Computed values

sinoite (disilicon dinitride oxide), oxygen–silicon divacancy, lowest-energy configuration for each charge state / DD-r2SCAN (remark: not checked against measurements) / relaxation volume (charge -1, Fermi level at the valence band top): 6.5 Å³ / relaxation volume (charge -1, Fermi level at the conduction band bottom): -3.6 Å³
ordered Hf₀.₅Zr₀.₅O₂ (Pc), C substituting for O, O site, CN = 2 Hf + 2 Zr, ⟨d⟩ = 2.19 Å, M = 0 μB (q = +4) and 1 μB (q = +3), metastable geometry for q = +4 / HSE06 hybrid DFT (remark: it has rearranged away from the named sites; such energies were too low in their lab check) / vertical emission energy if radiative (electron capture at charge +4): 1.64 eV / vertical photoionization energy (electron release from charge +3): 4.58 eV
amorphous In-Ga-Zn oxide (In:Ga:Zn = 2:3:1), In atom (bonded to 6 O; 2.70 Å from the defect) at interstitial H (charge +1; as a hydroxyl; nearest metals Ga at 2.4 Å, Ga at 2.6 Å, In at 2.7 Å, Ga at 2.8 Å and Ga at 3.0 Å) / r2SCAN meta-GGA (remark: not checked against measurements; a learned potential made the glass; without the cell's charged background, about 0.2 eV higher per unit of positive charge; with the core hole its sign may differ) / initial-state In 1s binding-energy shift (relative to its element's mean in the defect-free film): -0.09 eV / initial-state In 1s binding-energy shift (relative to the same atom without the defect): -0.08 eV
hexagonal-phase La₂O₃(0001), bare, band of the antisymmetric N-C stretch of CH3 bonded to N (mixed with the rock of CH3 bonded to N; one mode per cell) at the reacting site after the step SiMe3(NMe2) → SiMe3* + NMe2*, 1.2 nm² per periodic cell / DFT (PBEsol) (remark: not checked against measurements; the product may have lower forms) / infrared intensity (per cell, field normal to the surface): 4.8 km/mol
single W adatom on Cu(100) with Cr in a quarter of its top layer / r2SCAN+rVV10 (remark: this method missed its lab check on metal adatoms; the adatom is metastable, as it's lower once it enters or rearranges the surface; functionals disagree on its spin; the added element's arrangement is assumed) / adsorption energy from the free atom (negative if bound): -4.306 eV
Bi₂Se₃ monolayer on a polar single-layer α-In₂Se₃ substrate, 1×1/1×1 stacking, polar layer strained to match, polarization pointing toward Bi₂Se₃ on its tetrahedral side / HSE06-D3(BJ) on r2SCAN+rVV10 geometries (remark: not checked against measurements) / electrostatic potential step (vacuum above minus below): 1.342 V
α-cristobalite SiO₂(101) at a hydroxyl coverage of 4.9 nm⁻² (one OH per silanol Si), reaction Ga-O-H* + Ti(OMe)4 → Ga-O-Ti(OMe)3* + MeOH (next cycle's ligand exchange; following O-H* + GaMe3 → O-GaMe2* + CH4 and then O-GaMe2* + H2O → O-GaMe(OH)* + CH4 and then O-GaMe(OH)* + H2O → O-Ga(OH)2* + CH4; the grafted Ga is bonded to one O and one OH of the surface), A_cell = 1.63 nm² / HSE06-D3(BJ)//r2SCAN+rVV10 with a ωB97M-V cluster correction (remark: not checked against measurements; the reference surface relaxed to a lower form; the starting fragment isn't quite the equation's) / reaction energy (from the separated reactants to the separated products): -0.21 eV / reaction energy (from the separated reactants to the adsorbed products, before desorption): -1.36 eV / desorption energy of the gaseous product: 1.14 eV
interstitial Ni in organosilicate glass (SiCOH) with a methyl-to-Si ratio of 1, total charge +2, EF halfway between the band edges, sample mean over cells with the metal at each cell's lowest-energy site / PBEsol on r2SCAN geometries (remark: not checked against measurements; the glass is a bond-switching model) / solution energy (against bulk Ni): 5.87 eV / solution energy (against a free Ni atom): 0.41 eV
a-In–Ga–Zn–O with cation ratio In:Ga:Zn = 3:1:1, O atom (bonded to 1 In, 1 Ga and 2 Zn; to 2 In, 1 Ga and 2 Zn without the defect; 2.73 Å from the defect) at interstitial H (charge -1; as H on metal; nearest metals Zn at 1.7 Å, In at 1.8 Å, Zn at 2.8 Å, Ga at 3.1 Å and In at 3.2 Å) / HSE06 on r2SCAN geometries (remark: such values missed their lab check; a learned potential made the glass; usually not the lowest form at this charge) / quadrupole coupling C_Q of ¹⁷O: 3.20 MHz
H-passivated Si₀.₅Ge₀.₅(100)-2×1 (one H on every dimer atom) after an uptake of 4.9 HF/nm², recoil ejection of SiF3 from the surface, T = 0 K, supercell area 1.22 nm², outward normal recoil of the whole SiF₃ species, with its Si atom 1.44 Å deeper than the topmost atom and 1 Si–Ge bond to the surface / r2SCAN meta-GGA (remark: Bader's method divides the host's own bonds unreliably) / Bader charge of the kicked Si (before the kick): 2.45 e / mean Bader charge of the Ge bonded to it (before the kick): 0.42 e
zinc-blende GaAs (F-43m), Be on Ga's site next to Sn on Ga's site, charge 0, Cs symmetry / RPBE at r2SCAN's lattice / mean distance from Be to 4 As neighbours (for the defect's Be, 64-site cell, one k-point): 2.260 Å
a Si vacancy near the interface of HfSiO4 on Si(001), 8.6 Å into the Si from interface 1, the upper (001) face of Si against HfSiO4, at a site bonded to 4 Si / r2SCAN meta-GGA (remark: one site in one model; shallow levels aren't counted; the defect moves or rebonds away from this site) / stable charge with the Fermi level at the VBM of Si: 1 e / stable charge with the Fermi level at the CBM of Si: -1 e
gaseous BClI, name: chloroiodoboron / binary-encounter-Bethe (BEB) theory on G0W0 levels//ωB97X-D3(BJ) (remark: this method missed its lab check) / peak total electron-impact ionization cross section: 10.7 Å²
clean amorphous Al₂O₃ surface, F atom (in F5W; bonded to W, and to Al of the surface; F-W 2.12 Å, F-surface Al 1.78 Å) of reacted WF6 (split into F5W (on Al and O) and F (on Al)), adsorbed at an areal density of 0.90/nm² / r2SCAN on r2SCAN+rVV10 geometries (remark: one small patch, and a learned potential made the glass; other products may be lower; less sure, as electrons probably drifted into a level that the hole pulls down) / Bader charge of F (with the core hole, counting its charge): -0.02 e / adsorbate's gain of Bader electrons with the core hole (which overstates the charge transfer): 0.20
dissociation of adsorbed SiI₃ into SiI₂* and I* on Ni-terminated δ-Ni₂Si(100) (lattice parameters b < a < c) bearing 13.4 Si atoms per nm², slab cell with a surface area of 1.05 nm² / optB88-vdW//rev-vdW-DF2 (remark: the same calculation in rev-vdW-DF2 missed its lab check on clean surfaces' barriers; the surface itself rearranges) / activation barrier from the adsorbed reactant: 0.50 eV / reverse activation barrier from the separately adsorbed products: 0.94 eV
zinc substituting for hafnium near the interface of amorphous HfO₂ on amorphous In₃GaZn₂O₈, within a-HfO₂, 1.7 Å beyond interface 2, first shell of 6 O / HSE06 hybrid DFT (remark: one site in one model) / net spin moment (charge state -1): 1 μB / length of the Zn atom's shortest bond, to O (charge state -1): 2.003 Å / intrinsic atomic orbital (IAO) charge of the Zn atom (charge state -1): 1.51 e / largest Hirshfeld spin of one atom, on O (charge state -1): 0.69 μB